Formula	Space group	Case	Method	Remark	Result
CaPd2InGa	-	film, in (100) orientation,, thickness ≈ 9 Å, indices referred to the ordered cell	HSE12	-	calculated band-gap energy 0.00 eV
triclinic Cu4Al3GaSe2Te6	P1	-	MACE-MPA-0 (machine-learned potential)	-	formation enthalpy -0.38 eV/atom
Ta8Cr	I4/mmm	-	r²SCAN+rVV10	-	electronic density of states near the Fermi level (within about 0.2 eV) 1.208 states/eV per atom
RuCu3Al8	Pm-3m	-	DFT-r2SCAN	-	electronic density of states near the Fermi level (within about 0.4 eV) 0.367 states/eV per atom
IrB	Cmcm	(100) surface, 4.0 Å film	TASK	-	E_vac − E_F 4.81 eV
rhombohedral Ni2AuSn2Sb2(10-11) surface	R-3m	d_slab = 7.3 Å	DFT-r2SCAN	-	electronic density of states near the Fermi level (within about 0.2 eV) 0.419 states/eV per atom
ZrTi3N4	I4/mmm	(100) surface, 4.3 Å film	DFT-r2SCAN	-	calculated band-gap energy 0.00 eV
orthorhombic PdAg3(100) surface	Pmmn	d_slab = 4.7 Å	DFT-r2SCAN	-	nearest-neighbor distance averaged over all atoms 2.775 angstrom; height difference between the highest and lowest nuclei in the film 2.438 angstrom; separation of the closest pair of atoms 2.773 angstrom
rhombohedral Au7In6Sn2	R3	Sb_Sn (10-fold site), 1 out of 4	DFT-HSE06	doubtful	substitutional energy -0.18 eV
Ti2NbVO8	Imm2	-	DFT-HSE06	doubtful: it includes the strain energy of another functional's geometry	formation enthalpy -2.98 eV/atom
Ta2GaC MAX phase	P63/mmc	Mn substituting for Ta, 1 in 16	DFT-PBEsol	-	electronic density of states near the Fermi level (within about 0.4 eV) 0.387 states/eV per atom; spin polarisation of the electronic states near the Fermi level 1.32 %; total magnetic moment per cell 1.894 Bohr magnetons; maximum spin magnetic moment on a single atom 1.880 Bohr magnetons
hexagonal Zr6VTe2	P-62m	-	SOGGA	-	electronic density of states near the Fermi level (within about 0.4 eV) 0.874 states/eV per atom